Simulation summary

| Crystal | Space group | Case | Theory | Electrical resistivity due to phonon scattering at 77 K in the Ziman approximation, using r2SCAN with any correction for spin-orbit interaction [micro-ohm cm] |
|---|---|---|---|---|
| Ti3WC4 | Pm-3m | - | the Boltzmann equation for a metal (r2SCAN, scaled by Ziman's formula, with PBEsol's spin-orbit correction) | 3.94 |
| Mg2Pt | I4/mcm | - | the Boltzmann equation for a metal (r2SCAN, scaled by Ziman's formula, with PBEsol's spin-orbit correction) | 1.85 |
| Th3Ru2Al4 | P-6 | - | the Boltzmann equation for a metal (r2SCAN, scaled by Ziman's formula, with PBEsol's spin-orbit correction) | 20.11 |
| Sc3IrAg2 | Cmmm | - | the Boltzmann equation for a metal (r2SCAN, scaled by Ziman's formula, with PBEsol's spin-orbit correction) | 4.91 |
| Ta2PtBe2 | P4/mbm | - | the Boltzmann equation for a metal (r2SCAN, scaled by Ziman's formula, with PBEsol's spin-orbit correction) | 7.74 |
| Sc2InSn3 | I41/amd | - | the Boltzmann equation for a metal (r2SCAN, scaled by Ziman's formula, with PBEsol's spin-orbit correction) | 4.15 |
| ordered Zr0.5Ti0.5Te2 | P2/m | - | the Boltzmann equation for a metal (r2SCAN, scaled by Ziman's formula, with PBEsol's spin-orbit correction) | 38.67 |
| LiZr3Te6 | P-3m1 | - | the Boltzmann equation for a metal (r2SCAN, scaled by Ziman's formula, with PBEsol's spin-orbit correction) | 29.24 |
| Sc2GeTe | R-3m | - | the Boltzmann equation for a metal (r2SCAN, scaled by Ziman's formula, with PBEsol's spin-orbit correction) | 3.17 |
| Hf2InC MAX phase | P63/mmc | - | the Boltzmann equation for a metal (r2SCAN, scaled by Ziman's formula, with PBEsol's spin-orbit correction) | 2.00 |
| Sc5SbSe5 | Cm | spin-orbit: if heavy | the Boltzmann equation for a metal (r2SCAN, scaled by Ziman's formula, with PBEsol's spin-orbit correction) | 4.62 |
| PbZr2O2 | I4/mmm | - | the Boltzmann equation for a metal (r2SCAN, scaled by Ziman's formula, with PBEsol's spin-orbit correction) | 11.17 |
| HfTaN | P-3m1 | spin-orbit: if heavy | the Boltzmann equation for a metal (r2SCAN, scaled by Ziman's formula, with PBEsol's spin-orbit correction) | 7.39 |
| SrLa4Te5 | I4/mmm | - | the Boltzmann equation for a metal (r2SCAN, scaled by Ziman's formula, with PBEsol's spin-orbit correction) | 8.13 |
| Ni4InSb | Cmcm | - | the Boltzmann equation for a metal (r2SCAN, scaled by Ziman's formula, with PBEsol's spin-orbit correction) | 3.92 |
| rock-salt YSb | Fm-3m | - | the Boltzmann equation for a metal (r2SCAN, scaled by Ziman's formula, with PBEsol's spin-orbit correction) | 4.19 |